| Compound | Space group | Theory | Speed of sound (shear waves, polycrystal) [km/s] | Elastic Debye temperature θD [K] |
|---|---|---|---|---|
| Sr2BiSbV2O10 | P1, #1 | PET-OMat-S+D3(BJ) (machine-learned potential) | 2.299 | 303.2 |
| BaSrLa2CoTe2O12 | R3 | MACE-MPA-0 (machine-learned potential) | 2.576 | 357.1 |
| Ca2ZnNAs | P2_1/m, #11 | GGA-PBEsol | 3.159 | 390.3 |
| Fe2Cu4AlIn7 | C2, #5 | PET-OMat-S (machine-learned potential) | 1.760 | 223.9 |
| Mg2Cd2TeS3 | Cm | GGA-PBEsol | 2.007 | 227.3 |
| Pt4Ag2Se5S | Cm | PET-OMat-S+D3(BJ) (machine-learned potential) | 1.585 | 196.9 |
| Rb8Na4BiAs3 | Imm2 | GGA-PBEsol | 1.549 | 153.9 |
| V2Fe3Si | P6_3/mmc, #194 | GGA-PBEsol | 4.142 | 608.3 |
| Cd2Hg4SeS5 | P1, #1 | MACE-MPA-0+D3(BJ) (machine-learned potential) | 1.372 | 155.2 |
| Ba2FeCu3Ga10 | Cm, #8 | PET-OMat-S (machine-learned potential) | 2.326 | 286.6 |
| TaNb3N4O4 | C2, #5 | r²SCAN | 3.298 | 467.9 |
| Cs2RbI3 | Immm, #71 | GGA-PBEsol | 1.113 | 98.32 |
| Ag3CdHg2P3S12 | C2 | PET-MAD-S 1.6 (machine-learned potential) | 1.485 | 171.3 |
| ZrTiV4Ge4 | P4/m | PET-OMat-S (machine-learned potential) | 3.416 | 454.6 |
| LaEu2Al6Ge6 | P-31m, #162 | PET-OMat-S (machine-learned potential) | 2.446 | 287.4 |
| La4Y2Sn3N2 | Imm2, #44 | SevenNet-0 (machine-learned potential) | 1.259 | 139.1 |
| MnCu3O4 | Fmmm, #69 | SevenNet-l3i5 (machine-learned potential) | 1.985 | 296.1 |
| ScGaAl8N10 | Cm, #8 | PET-MAD-S 1.6 (machine-learned potential) | 5.640 | 840.6 |
| Ba2Sr2Se3Te | Pmmm, #47 | r²SCAN | 2.247 | 225.0 |
| Ba2Sr2O3 | Cmm2, #35 | r²SCAN | 1.704 | 185.7 |
| ordered KI0.5Br1.5 | C2/m, #12 | MACE-MPA-0 (machine-learned potential) | 0.810 | 76.52 |
| TaTi3Cu3 | P6mm | PET-OMAD-S (machine-learned potential) | 2.719 | 372.5 |
| CsRbSn4Br10 | I422, #97 | SevenNet-0+D3(BJ) (machine-learned potential) | 1.235 | 127.2 |
| CdHgZn2S4 | I-4 | PET-OMAD-S (machine-learned potential) | 2.119 | 253.2 |